Calculated properties

## N2H4 on Mo(110)
RPBE//rev-vdW-DF2 results
remark: the same calculation in rev-vdW-DF2 missed its lab check on binding energies
harmonic Gibbs free energy of adsorption at 10 Pa and 200 °C: 0.38 eV
harmonic Gibbs free energy of adsorption at 10 Pa and 300 °C: 0.63 eV
harmonic Gibbs free energy of adsorption at 10 Pa and 400 °C: 0.89 eV

## CH2CHCHCH2 on Ru(10-11)
RPBE//rev-vdW-DF2 results
remark: the same calculation in rev-vdW-DF2 missed its lab check on binding energies
harmonic Gibbs free energy of adsorption at 10 Pa and 200 °C: 0.03 eV
harmonic Gibbs free energy of adsorption at 10 Pa and 300 °C: 0.32 eV
harmonic Gibbs free energy of adsorption at 10 Pa and 400 °C: 0.61 eV

## MoF5 on Si-terminated tetragonal MoSi2(112)
RPBE//rev-vdW-DF2 results
remark: the same calculation in rev-vdW-DF2 missed its lab check on binding energies
harmonic Gibbs free energy of adsorption at 10 Pa and 200 °C: -0.30 eV
harmonic Gibbs free energy of adsorption at 10 Pa and 300 °C: -0.01 eV
harmonic Gibbs free energy of adsorption at 10 Pa and 400 °C: 0.28 eV